First-principles data

HSE06 hybrid DFT run on MgSn2F6 (P21/c, #14) finished: calculated bandgap energy = 5.23 eV
HSE06 hybrid DFT run on Eu3Mn2CmO8 (Amm2, #38) finished: calculated bandgap energy = 0.00 eV
HSE06 hybrid DFT run on SrNb4Se8 (C2/m, #12) finished: calculated bandgap energy = 0.17 eV
HSE06 hybrid DFT run on Ba4GaBi4 (P42/nmc) finished: calculated bandgap energy = 0.00 eV
HSE06 hybrid DFT run on C16H15CdClN2O2S (P-1, #2) finished: calculated bandgap energy = 2.60 eV
HSE06 hybrid DFT run on Au2B2SeS3 (C2, #5) finished: calculated bandgap energy = 2.26 eV
HSE06 hybrid DFT run on Na2InCl5 (Cmcm, #63) finished: calculated bandgap energy = 4.24 eV
HSE06 hybrid DFT run on Na3Np3GeS8 (R-3m, #166) finished: calculated bandgap energy = 0.77 eV
HSE06 hybrid DFT run on Sr3Cu2Si2 (C2/m) finished: calculated bandgap energy = 0.00 eV
r2SCAN+U run on Li7Ni5O12 (C2, #5) finished: calculated bandgap energy = 0.67 eV
r2SCAN meta-GGA run on Y4RuZn3 (Pmmm, #47) finished: calculated bandgap energy = 0.00 eV
r2SCAN meta-GGA run on RbK2Rh3F12 (R-3m, #166) finished: calculated bandgap energy = 1.50 eV